DFT results

| compound | space group | case | functional | remark | result |
|---|---|---|---|---|---|
| ordered AlSb0.5As0.5 | P-4m2 | bismuth-for-aluminum substitution, an ordered alloy | r²SCAN+rVV10 with HSE06 band edges | spin-orbit coupling matters here, and is left out | (1+/0) donor level above the valence band 0.60 eV; donor ionization energy (1+/0) 0.73 eV |
| extra Ir atom in organosilicate glass (SiCOH), CH₂ bridge fraction 25% | - | average of the lowest-energy sites of the cells | DD-PBE0 on r²SCAN geometries | not checked against measurements; the glass is a bond-switching model; this method may prefer other sites | (1+/0) donor level above the valence band 4.07 eV; acceptor ionization energy (0/1−) 5.21 eV |
| Ge | - | nitrogen-silicon pair (N_Ge–Si_Ge), lowest formation energy configuration for each q | r2SCAN | - | acceptor ionization energy (0/1−) 0.11 eV; pressure coefficient of the (0/-1) transition level relative to the valence band maximum -8 meV/GPa; ∂(E_CBM − ε(0/-1))/∂P 54 meV/GPa |
| wurtzite GaN | P63mc | In on Ga's site next to a vacancy of Ga, net spin 3 μB at charge 0 and 2 μB at charge -1 | HISS | the spin is unsure; this method missed its lab check | acceptor ionization energy (0/1−) 1.79 eV; (0/1−) acceptor level below the conduction band 2.26 eV |
| indium gallium zinc oxide (InGaZnO₄) | P2/m | aluminum-lithium pair (Al_Zn–Li_Zn), ordered cation arrangement, net magnetization 1 μB (q = +1), 0 μB (q = 0) | DD-r²SCAN | - | (1+/0) donor level above the valence band 0.91 eV; donor ionization energy (1+/0) 3.17 eV |
| 4H-SiC | P63mc | Ga on Si's site next to a vacancy of C, in its lowest form at each charge | HSE06 | not checked against measurements | (1+/0) donor level above the valence band 2.10 eV; pressure coefficient of the (+1/0) transition level relative to the valence band maximum -1 meV/GPa; ∂(E_CBM − ε(+1/0))/∂P 3 meV/GPa |
| indium antimonide (InSb) | - | indium-site calcium (Ca_In) | r²SCAN+rVV10 with HSE06 band edges | an unsure finite-size correction; spin-orbit coupling matters here, and is left out; may be too deep; only probably shallow; this method missed its lab check | acceptor ionization energy (0/1−) 0.08 eV; (0/1−) acceptor level below the conduction band 0.28 eV |
| Ca on W's site in free-standing monolayer 2H-WSe2 | - | - | dielectric-dependent range-separated hybrid r²SCAN | such values missed their lab check | (1−/2−) double acceptor level above the valence band 2.17 eV; (1−/2−) double acceptor level below the conduction band 0.41 eV; CTL (-1/-2) w.r.t. vacuum -3.60 eV |
| rutile TiO₂ | P4₂/mnm | titanium-site vanadium, net magnetization 0 μB (q = +1), 1 μB (q = 0) | r2SCAN | depends on the cell's size; this method missed its lab check | (1+/0) donor level above the valence band 1.39 eV; donor ionization energy (1+/0) 0.83 eV |
| cubic Y₂O₃ | Ia-3 | hafnium-vacancy pair (Hf_Y–Vac_O), lowest formation energy configuration for each q | DD-r²SCAN | a doubtful electronic state; not checked against measurements | acceptor ionization energy (0/1−) 6.20 eV; pressure coefficient of the (0/-1) transition level relative to the valence band maximum 28 meV/GPa; ∂(E_CBM − ε(0/-1))/∂P 1 meV/GPa |
| magnesium cadmium telluride (Mg₃CdTe₄) | P-43m | copper in an interstitial position (Cuᵢ), ordered alloy | DD-RSH-CAM | a lower state may be missing; spin-orbit coupling matters here, and is left out; less sure for a partly filled d or f shell; this method missed its lab check | (1+/1−) transition level above the valence band 3.00 eV; (1+/1−) transition level below the conduction band 0.35 eV |
| baddeleyite-type HfO₂ | - | calcium-fluorine pair (Ca_Hf–Fᵢ), total magnetization (μB): 1 for q = -2, 0 for q = -3, metastable minimum for q = -2 | HISS | one charge is never the lowest (negative U); this method missed its lab check | (2−/3−) triple acceptor level above the valence band 2.37 eV; (2−/3−) triple acceptor level below the conduction band 4.20 eV |